DFT results

compound  system  functional  remark  result
amorphous SiO$_{2}$ surface with OH at an areal density of 4.1 nm⁻²  C atom (in C2H6NZr; bonded to 3 H and N; one of 2 alike) of the adsorbed product of the step O-H* + (O)2Zr(NMe2)2* → (O)3Zr(NMe2)* + HNMe2 (earlier: Zr(NMe2)4 binds at O-H and loses NMe2 as HNMe2, then the grafted group loses NMe2 as HNMe2 to another O-H), adsorbed at an areal density of 0.69/nm²  HSE06 ΔSCF on r2SCAN+rVV10 geometries  not checked against measurements; one small patch, and a learned potential made the glass; the surface is metastable, as it has a lower form; the product may have lower forms  core-level C 1s binding-energy shift (relative to C bonded to 3 H and N in gaseous Zr(NMe2)4, a mean over 8 such atoms) 0.57 eV
reaction Ir(C2H4)2(acac)* + H* → Ir(C2H4)2* + Hacac* on Ir(211)  Hacac: acetylacetone (enol), acac: acetylacetonate  harmonic transition-state theory on optB88-vdW//rev-vdW-DF2  the same calculation in rev-vdW-DF2 missed its lab check on barriers; DFT didn't follow the whole path  log10 of the forward rate constant in s⁻¹ (200 °C, per site at unit coverages) 4.9; log10 of the forward rate constant in s⁻¹ (300 °C, per site at unit coverages) 6.4; log10 of the forward rate constant in s⁻¹ (400 °C, per site at unit coverages) 7.4; log10 of the backward rate constant in s⁻¹ (300 °C, per site at unit coverages) -7.4
gas-phase reaction NbF5(PH3) → NbF5 + PH3  -  a collision-limit estimate on r2SCAN-D4//PBE0-D3(BJ)  not checked against measurements  log10 of an upper bound on the high-pressure rate constant in s⁻¹ (200 °C) 11.7; log10 of an upper bound on the high-pressure rate constant in s⁻¹ (300 °C) 12.5; log10 of an upper bound on the high-pressure rate constant in s⁻¹ (400 °C) 13.1
SiH2(NEt2)2 adsorbed on bare Ti(0001)  coverage 0.64 per nm², reacted: split into SiC8H20N2 (on Ti) and 2 × H (on Ti), 1 Si-H and 1 C-H bonds opened  r2SCAN+rVV10  the slab's magnetism is unchecked; the slab's magnetism is probably much exaggerated  nonlocal dispersion term of the adsorption energy -0.85 eV